Calculated properties

amorphous InGaZnO₄ cooled from the melt at 270 K/ps, Ga atom (bonded to 4 O; 3.14 Å from the defect) at an O vacancy holding one H (charge +1; as H on metal; the missing O was bonded to 1 In, 1 Ga and 2 Zn; nearest metals Zn at 1.6 Å, In at 2.2 Å, Zn at 2.6 Å, Ga at 3.1 Å and In at 3.4 Å)
functional: HSE06 on r²SCAN geometries
remark: such values missed their lab check; a learned potential made the glass; includes a lasting rearrangement of the glass
nuclear quadrupole coupling constant C_Q of ⁷¹Ga: -24.6 MHz